formula; system; theory; net spin on the atom (in its Voronoi cell) [electrons]
diamond cubic Si; zinc–copper complex (Zn_Si–Cu_i), charge 0, spin 1/2, about Cs symmetry, nucleus: Cu with 1 Zn at 2.32 Å and 7 Si at 2.52 to 2.89 Å, part of the defect, 2.53 Å from the atom with the most spin; r²SCAN on HSE06 geometries; 0.056